DFT results

Crystal & Space group & Method & Theoretical bandgap energy [eV] \\
\hline
AtO$_6$Sr$_2$Tl & R3 & HSE & 1.68 \\
F$_5$RhTl & C2/c & HSE & 1.74 \\
PdSe$_6$Ti$_3$ & R$\bar{3}$ & HSE & 0.00 \\
F$_4$MgNi & I4$_1$md & HSE & 6.36 \\
C$_{14}$H$_{12}$CdN$_6$O$_2$S$_2$ & P2$_1$/c & HSE & 3.41 \\
BaO$_8$TiV$_2$ & C2/m & r²SCAN & 2.77 \\
NiPd$_2$ & C2/m & HSE & 0.00 \\
GaMg$_{14}$Ni & Amm2 & r²SCAN & 0.00 \\